DFT results

wurtzite CoO(0001) with 5.7 bridging OH per nm² (a model of cobalt's native oxide), MoCl5 adsorbed on a full inhibitor layer of butanethiol (bound by BuSH + OH* → C4H9S* + H2O; 5.7 per nm²), 1.40 nm² cell
functional: r²SCAN+rVV10
shortest distance from the molecule's Cl to an inhibitor's H: 2.78 Å
height of the precursor's Mo above the undisturbed layer's top heavy atom: 2.9 Å
net Bader charge of the adsorbed molecule: -0.39 e

bare Pt(111), MoCl5 adsorbed on a full inhibitor layer of acetylacetone (enol) (bound by Hacac → C5H7O2* + ½ H2; 2.4 per nm²), 1.67 nm² cell
functional: r²SCAN+rVV10
shortest distance from the molecule's Cl to an inhibitor's H: 2.49 Å
shortest distance from the molecule's Cl to the surface's Pt: 2.56 Å
shortest distance from the molecule's Mo to an inhibitor's O: 2.11 Å
height of the precursor's Mo above the undisturbed layer's top heavy atom: 1.5 Å
net Bader charge of the adsorbed molecule: -0.67 e

clean molybdenum (110) surface, MoOCl4 adsorbed on a full inhibitor layer of ethanol (bound by EtOH → C2H5O* + ½ H2; 5.9 per nm²), less one molecule per cell,, 1.54 nm² supercell
functional: r²SCAN+rVV10
remark: the adsorbed precursor is ionized, so this holds only at about one per cell; the reference layer relaxed to a lower form
shortest distance from the molecule's Cl to an inhibitor's H: 2.76 Å
height of the precursor's Mo above the undisturbed layer's top heavy atom: 1.3 Å
net Bader charge of the adsorbed molecule: -0.93 e

a-Ta₂O₅ with an OH site density of 4.7 sites/nm², MoCl5 adsorbed on a full inhibitor layer of butylphosphonic acid (bound by BuPO3H2 + OH* → PC4H10O3* + H2O; 4.7 per nm²), 1.27 nm² supercell
functional: r²SCAN+rVV10
remark: one patch of a glass that a learned potential made; the slab has a lower form
shortest distance from the molecule's Cl to an inhibitor's H: 2.75 Å
height of the precursor's Mo above the undisturbed layer's top heavy atom: 0.7 Å
net Bader charge of the adsorbed molecule: 0.00 e